At the rev-vdW-DF2 level, CCCHCO/Ru(10-11) (remark: this method missed its lab check) shows a ΔE_form with CH4, H2O and H2 gases as the energy reference of 4.18 eV.